Simulation summary

Crystal & Symmetry & System & Method & Remark & Result & measured \\
\hline
CuC2N3 & Cmcm & +3.6% shear strain between [001] and [100] & HSE06+D3(BJ) & - & theoretical minimum direct band gap 3.606 eV; median of the optical transition energies 6.980 eV & - \\
indium oxide (In$_2$O$_3$) & C2/m & - & GGA-PBEsol & - & electron band mass 0.12 m0 & In2O3 (cubic, Ia-3): electron mass 0.3 m_e \\
Ir$_4$Zn$_3$Si & I4/mmm & - & HSE & - & theoretical E$_g$ 0.0 eV & - \\
Sr2BiSbO6 & R-3 & on the lattice of Ca2BiSbO6 & MS2 & - & strong-absorption onset (α = 10 μm⁻¹) 3.289 eV; R(589 nm) 15.90 %; real refractive index (589 nm) 2.327; k (589 nm) 0.000; real refractive index (193 nm) 2.062; k (193 nm) 0.977 & - \\
stannite copper zinc germanium sulfide & - & [001]–[100] shear strain: +1.5% & PBEsol+D3(BJ) & - & E(ε) − E(0) 0.618 meV/atom; shear stress 0.740 GPa & - \\
MnFe3C4 & Pmm2 & on the lattice of MnFe3B4 & HSE & doubtful: a control may not isolate what it is meant to, or may not be quite as described & magnetic moment 0.9 μ_B/atom & - \\
Co$_2$BiO$_6$ & P$\bar{3}$1m & - & r2SCAN-L & - & DOS within ~0.2 eV of E$_F$ 0.585 states/eV per atom; near-E$_F$ spin polarization -67.10 %; maximum spin magnetic moment on a single atom 0.413 Bohr magnetons & - \\
TaPt$_3$ & Fm$\bar{3}$m & - & EAM (force field) & - & lowest optical-branch frequency at the BZ center (negative for an imaginary mode) 98.88 1/cm & - \\
HfH2S2 & C2/m & - & r²SCAN & doubtful & electron band mass 0.61 m0 & - \\
TaMoSi$_2$C$_4$ & P3m1 & P3m1-ordered, unlike-pair fraction 10% & OFR2 & - & DOS within ~0.4 eV of E$_F$ 0.373 states/eV per atom & - \\
AgPtB & P$\bar{3}$m1 & uniaxial strain ∥ [11$\bar{2}$0]: -1% & r²SCAN & doubtful & E(ε) − E(0) -1.933 meV/atom & - \\
NiCo$_2$HfO$_6$ & R3 & (0001) plane strained biaxially by +0.8% & MACE-MPA-0 (machine-learned potential) & - & E(ε) − E(0) 1.088 meV/atom; average in-plane stress (σ$_{xx}$ + σ$_{yy}$)/2 (tensile > 0) 2.056 GPa & - \\
AlB$_6$P$_7$ & R3 & - & GGA-PBEsol & - & electron band mass 0.33 m0 & - \\
zinc-blende gallium nitride & F$\bar{4}$3m & uniaxial strain ∥ [110]: -0.8% & GGA-PBEsol & - & hole effective mass m$_h$* harmonically averaged over directions 0.390 m0; E(ε) − E(0) 0.640 meV/atom; longitudinal stress in uniaxial tension (+) or compression (−) -2.259 GPa & unstrained GaN (wurtzite, P63mc): hole mass 0.8 m_e (approximate) \\
cubic calcium titanate & - & - & HSE & - & theoretical minimum direct band gap 3.905 eV; median of the optical transition energies 7.851 eV & CaTiO3 (orthorhombic perovskite, Pnma): smallest direct gap 3.5 eV (Gamma-Gamma, approximate) \\
Ba$_2$BiTaO$_6$ & R$\bar{3}$ & at 6 GPa & GGA-PBEsol & - & lattice parameter a 6.008 angstrom; c lattice constant 14.32 angstrom; ρ 8.466 g/cm^3; mean NN distance 2.141 angstrom; minimum distance from Ba to its nearest neighbors 2.623 angstrom; longest Ba bond length in the first coordination shell 2.623 angstrom & - \\